Relaxed structures from a DFT study of SiBr adsorbed on Si-terminated Mo3Si(110) precovered with 11.8 O per nm²

They can include metastable forms and reference structures, such as a clean host or a free molecule. Learned potentials proposed many of the starting structures, and made any amorphous part.

A slab (BrMo48O16Si25), relaxed in rev-vdW-DF2 with the first 32 atoms held:
90
Lattice="11.9807 0 0 -3.9936 11.2955 0 0 0 22.5" pbc="T T F"
Si 5.99 0 6
Si 9.984 1.412 6
Si 1.997 2.824 6
Si 5.99 4.236 6
Si -1.997 5.648 6
Si 1.997 7.06 6
Si 5.99 8.472 6
Si -1.997 9.884 6
Mo 0.499 0.706 6.865
Mo 3.494 0.706 6.865
Mo -0.499 3.53 6.865
Mo 8.486 3.53 6.865
Mo 4.493 6.354 6.865
Mo 7.488 6.354 6.865
Mo 0.499 9.178 6.865
Mo 3.494 9.178 6.865
Mo 7.987 0.706 7.729
Mo 5.99 2.118 7.729
Mo 3.994 3.53 7.729
Mo 1.997 4.942 7.729
Mo 0 6.354 7.729
Mo -1.997 7.766 7.729
Mo 7.987 9.178 7.729
Mo 5.99 10.589 7.729
Mo 1.498 2.118 8.594
Mo 10.483 2.118 8.594
Mo 6.489 4.942 8.594
Mo 9.485 4.942 8.594
Mo 2.496 7.766 8.594
Mo 5.491 7.766 8.594
Mo -1.498 10.589 8.594
Mo 1.498 10.589 8.594
Si 4.027 1.41 9.439
Si 11.935 0.025 9.487
Si 7.974 2.849 9.46
Si 0.003 4.212 9.515
Si 4.007 5.616 9.456
Si 7.992 7.072 9.475
Si 0.031 8.48 9.486
Si 3.949 9.897 9.454
Mo 6.49 0.724 10.308
Mo 9.419 0.676 10.326
Mo 5.485 3.493 10.288
Mo 2.549 3.568 10.327
Mo -2.574 9.164 10.333
Mo 6.46 9.23 10.305
Mo 1.48 6.285 10.368
Mo -1.459 6.412 10.377
Mo 2.035 0.71 11.025
Mo 4.012 7.701 11.025
Mo 9.972 3.407 11.131
Mo 8.09 4.993 11.192
Mo 6.045 6.421 11.202
Mo -0.007 10.562 11.201
Mo 0.067 2.113 11.341
Mo 2.034 9.046 11.343
Mo 4.47 2.129 12.052
Mo -0.5 7.939 12.096
Mo 4.509 10.527 12.1
Mo 7.442 10.507 12.105
Mo 7.345 2.09 12.213
Mo 0.538 4.816 12.165
Mo 3.521 4.757 12.182
Mo 8.489 7.884 12.166
Si 5.816 0.01 12.749
Si 6.019 4.301 12.685
Si 9.866 1.579 12.83
Si -1.903 5.751 12.829
O 0.808 2.975 13.144
O 1.347 8.059 13.145
Si 2.735 7.147 13.239
O 6.635 7.214 13.173
Si 5.259 8.139 13.246
O -0.622 9.782 13.158
O 2.789 10.078 13.22
Si -2.022 10.668 13.231
O 11.302 0.949 13.269
Si 2.114 1.979 13.302
O 8.569 0.849 13.546
Si 8.359 3.962 13.453
O -2.017 7.25 13.55
O -3.29 9.621 13.533
O 5.81 9.69 13.506
O 5.844 1.391 13.645
O 3.364 3.033 13.595
O 2.186 5.608 13.553
O -0.795 4.919 13.691
O 4.007 7.618 14.247
O 2.058 0.656 14.319
Br 8.551 4.351 15.624

A slab (BrMo48O16Si25), relaxed in rev-vdW-DF2 with the first 32 atoms held:
90
Lattice="11.9807 0 0 -3.9936 11.2955 0 0 0 22.5" pbc="T T F"
Si 5.99 0 6
Si 9.984 1.412 6
Si 1.997 2.824 6
Si 5.99 4.236 6
Si -1.997 5.648 6
Si 1.997 7.06 6
Si 5.99 8.472 6
Si -1.997 9.884 6
Mo 0.499 0.706 6.865
Mo 3.494 0.706 6.865
Mo -0.499 3.53 6.865
Mo 8.486 3.53 6.865
Mo 4.493 6.354 6.865
Mo 7.488 6.354 6.865
Mo 0.499 9.178 6.865
Mo 3.494 9.178 6.865
Mo 7.987 0.706 7.729
Mo 5.99 2.118 7.729
Mo 3.994 3.53 7.729
Mo 1.997 4.942 7.729
Mo 0 6.354 7.729
Mo -1.997 7.766 7.729
Mo 7.987 9.178 7.729
Mo 5.99 10.589 7.729
Mo 1.498 2.118 8.594
Mo 10.483 2.118 8.594
Mo 6.489 4.942 8.594
Mo 9.485 4.942 8.594
Mo 2.496 7.766 8.594
Mo 5.491 7.766 8.594
Mo -1.498 10.589 8.594
Mo 1.498 10.589 8.594
Si 4.023 1.411 9.417
Si 11.935 0.019 9.483
Si 7.971 2.84 9.467
Si 0.001 4.207 9.509
Si 4.007 5.614 9.467
Si 7.994 7.075 9.464
Si 0.028 8.485 9.486
Si 3.952 9.905 9.456
Mo 6.493 0.731 10.313
Mo 9.422 0.683 10.333
Mo 5.459 3.496 10.342
Mo 2.544 3.574 10.327
Mo -1.462 6.41 10.339
Mo -2.569 9.148 10.341
Mo 6.469 9.234 10.311
Mo 1.481 6.298 10.357
Mo 2.025 0.712 11.016
Mo 4.006 7.718 11.025
Mo 8.065 4.989 11.136
Mo 9.973 3.449 11.172
Mo 6.049 6.449 11.151
Mo -0.01 10.559 11.194
Mo 0.077 2.113 11.323
Mo 2.038 9.068 11.346
Mo 4.384 2.046 12.017
Mo 0.577 4.869 12.126
Mo -0.475 7.885 12.101
Mo 4.511 10.529 12.113
Mo 7.451 10.487 12.12
Mo 7.353 2.096 12.242
Mo 3.517 4.848 12.201
Mo 8.521 7.818 12.161
Si 5.817 0.037 12.75
Si 6.157 4.282 12.693
Si 9.879 1.528 12.79
Si -1.712 5.658 12.796
O 6.637 7.196 13.14
O 1.357 8.089 13.143
O -0.622 9.753 13.14
O 0.758 3.041 13.16
Si 5.261 8.119 13.249
O 2.784 10.1 13.221
Si -2.025 10.636 13.212
O 11.315 0.945 13.283
Si 2.037 1.982 13.282
Si 2.724 7.152 13.268
Si 8.597 3.945 13.386
O 3.342 2.974 13.527
O -3.274 9.574 13.531
O 5.818 9.672 13.505
O 8.578 0.86 13.562
O 5.829 1.419 13.647
O 2.115 5.633 13.588
O -1.996 7.133 13.555
O 5.039 4.881 13.686
O 2.023 0.642 14.283
O 3.989 7.659 14.254
Br 8.816 4.213 15.583

A slab (BrMo48O16Si25), relaxed in rev-vdW-DF2 with the first 32 atoms held:
90
Lattice="11.9807 0 0 -3.9936 11.2955 0 0 0 22.5" pbc="T T F"
Si 5.99 0 6
Si 9.984 1.412 6
Si 1.997 2.824 6
Si 5.99 4.236 6
Si -1.997 5.648 6
Si 1.997 7.06 6
Si 5.99 8.472 6
Si -1.997 9.884 6
Mo 0.499 0.706 6.865
Mo 3.494 0.706 6.865
Mo -0.499 3.53 6.865
Mo 8.486 3.53 6.865
Mo 4.493 6.354 6.865
Mo 7.488 6.354 6.865
Mo 0.499 9.178 6.865
Mo 3.494 9.178 6.865
Mo 7.987 0.706 7.729
Mo 5.99 2.118 7.729
Mo 3.994 3.53 7.729
Mo 1.997 4.942 7.729
Mo 0 6.354 7.729
Mo -1.997 7.766 7.729
Mo 7.987 9.178 7.729
Mo 5.99 10.589 7.729
Mo 1.498 2.118 8.594
Mo 10.483 2.118 8.594
Mo 6.489 4.942 8.594
Mo 9.485 4.942 8.594
Mo 2.496 7.766 8.594
Mo 5.491 7.766 8.594
Mo -1.498 10.589 8.594
Mo 1.498 10.589 8.594
Si 11.937 0.01 9.437
Si 4.017 1.392 9.418
Si 7.989 2.823 9.441
Si 3.987 5.646 9.407
Si 8.007 7.071 9.437
Si 0.012 4.221 9.454
Si 0.042 8.512 9.499
Si 3.937 9.893 9.476
Mo 9.432 0.687 10.273
Mo 5.458 3.504 10.313
Mo -1.485 6.411 10.313
Mo -2.541 9.145 10.328
Mo 6.498 9.225 10.289
Mo 6.49 0.771 10.415
Mo 2.492 3.559 10.37
Mo 1.441 6.312 10.416
Mo 1.987 0.627 11.005
Mo 10.044 3.487 11.138
Mo 8.025 4.916 11.134
Mo 6.084 6.397 11.079
Mo 3.976 7.746 11.15
Mo 0.034 2.041 11.336
Mo -0.011 10.612 11.331
Mo 2.02 9.191 11.431
Mo 4.29 2.139 12.029
Mo 3.679 5.109 11.969
Mo 4.523 10.508 12.023
Mo -0.61 7.874 12.094
Mo 7.481 10.523 12.108
Mo 7.59 2.297 12.184
Mo 0.462 4.77 12.192
Mo 8.501 7.81 12.153
Si 9.739 1.396 12.723
Si 5.843 4.23 12.727
Si 9.929 5.689 12.692
Si 5.84 8.439 12.728
Si 6.239 0.371 13.12
O 0.855 2.94 13.14
Si 1.847 6.728 13.09
O -0.764 9.664 13.109
O 4.605 0.389 13.154
O 11.262 1.006 13.207
O 7.451 4.201 13.167
O -1.397 4.278 13.196
O 3.493 6.867 13.151
O 6.684 7.134 13.222
O 1.213 8.234 13.15
O 2.854 10.143 13.233
Si -2.12 10.581 13.249
Si 2.093 1.845 13.259
O -2.018 7.069 13.595
O -3.353 9.507 13.552
O 5.943 9.862 13.559
Si 3.78 3.659 13.929
O 6.906 1.554 14
O 1.048 5.628 13.976
O 1.924 0.56 14.327
Br 3.822 3.681 16.135

A slab (Mo48O16Si24), relaxed in rev-vdW-DF2 with the first 32 atoms held:
88
Lattice="11.9807 0 0 -3.9936 11.2955 0 0 0 22.5" pbc="T T F"
Si 5.99 0 6
Si 9.984 1.412 6
Si 1.997 2.824 6
Si 5.99 4.236 6
Si -1.997 5.648 6
Si 1.997 7.06 6
Si 5.99 8.472 6
Si -1.997 9.884 6
Mo 0.499 0.706 6.865
Mo 3.494 0.706 6.865
Mo -0.499 3.53 6.865
Mo 8.486 3.53 6.865
Mo 4.493 6.354 6.865
Mo 7.488 6.354 6.865
Mo 0.499 9.178 6.865
Mo 3.494 9.178 6.865
Mo 7.987 0.706 7.729
Mo 5.99 2.118 7.729
Mo 3.994 3.53 7.729
Mo 1.997 4.942 7.729
Mo 0 6.354 7.729
Mo -1.997 7.766 7.729
Mo 7.987 9.178 7.729
Mo 5.99 10.589 7.729
Mo 1.498 2.118 8.594
Mo 10.483 2.118 8.594
Mo 6.489 4.942 8.594
Mo 9.485 4.942 8.594
Mo 2.496 7.766 8.594
Mo 5.491 7.766 8.594
Mo -1.498 10.589 8.594
Mo 1.498 10.589 8.594
Si 4.034 1.398 9.43
Si 7.993 2.818 9.458
Si -0.019 4.233 9.489
Si 4.008 5.621 9.453
Si 7.977 7.075 9.485
Si 0.025 8.485 9.494
Si 3.955 9.909 9.469
Si 7.95 11.288 9.473
Mo 9.447 0.688 10.347
Mo 5.459 3.495 10.26
Mo 2.546 3.576 10.331
Mo -1.478 6.419 10.35
Mo -2.57 9.15 10.345
Mo 6.466 9.239 10.329
Mo 6.517 0.761 10.354
Mo 1.469 6.291 10.361
Mo 2.038 0.685 11.007
Mo 4 7.701 11.029
Mo 8.009 4.895 11.124
Mo 0.099 2.107 11.157
Mo 9.991 3.469 11.237
Mo 6.026 6.391 11.216
Mo -0.001 10.553 11.23
Mo 2.027 9.055 11.338
Mo 4.46 2.142 12.048
Mo 0.523 4.787 12.093
Mo -0.536 7.838 12.134
Mo 4.504 10.5 12.097
Mo 7.408 2.182 12.203
Mo 3.509 4.74 12.194
Mo 8.463 7.877 12.178
Mo 7.436 10.53 12.176
Si 5.858 0.062 12.746
Si 6.041 4.285 12.677
Si 9.805 5.677 12.748
Si 9.947 1.452 12.816
O 0.737 2.903 13.063
O 1.335 8.047 13.126
O -1.267 4.393 13.218
Si 2.703 7.105 13.225
O 6.601 7.199 13.188
O -0.628 9.732 13.152
O 2.784 10.093 13.226
Si -2.023 10.625 13.229
Si 2.067 1.95 13.264
Si 5.223 8.116 13.268
O 8.518 0.988 13.52
O 2.109 5.577 13.54
O -3.277 9.564 13.55
O 5.747 9.67 13.549
O 11.195 0.751 13.566
O 5.873 1.457 13.624
O 3.305 3.021 13.577
O -2.001 7.088 13.601
O 3.963 7.568 14.248
O 2.052 0.631 14.29
